Task: estimate the PBEsol result for the band of the Si-O stretch of OH bonded to Si (mixed with the bend of OH bonded to Si; motion of the slab's own bonds; one mode per cell) at the reacting site after the step O-H* + SiCl4 → O-SiCl3* + HCl on amorphous SiO2 with 4.1 OH per nm² (1.5 nm² cell) (remark: not checked against measurements; one small patch, and a learned potential made the glass; the product may have lower forms; rough, from few k-points).
Answer: infrared intensity per cell, sum of the two in-plane polarizations 410 km/mol

Q: What does PBEsol give for the band of the symmetric N-H stretch of NH2 bonded to Si (the higher in wavenumber of 2 such; one mode per cell) at the reacting site after the step N-H* + MoO2Cl2 → N-MoO2Cl* + HCl on (NH2 + H)/Si(100)-(2×1) with one pair on every dimer and all pairs oriented alike along the row (1.2 nm² cell) (remark: not checked against measurements; the product may have lower forms; rough, from few k-points)?
A: The infrared intensity per cell, sum of the two in-plane polarizations is 14 km/mol.

Q: What does PBEsol give for the band of the bend of NH bonded to two Si (mixed with the torsion of NH2 bonded to Si; the 4th highest in wavenumber of 4 such; one mode per cell) at the reacting site before the step N-HfCl3* + NH3 → N-HfCl2(NH2)* + HCl (earlier: HfCl4 binds at N-H and loses Cl as HCl) on β-Si3N4(0001) with 6.0 NH2 and 6.0 NH per nm² (1.5 nm² cell) (remark: not checked against measurements; rough, from few k-points)?
A: The infrared intensity per cell, sum of the two in-plane polarizations is 19 km/mol.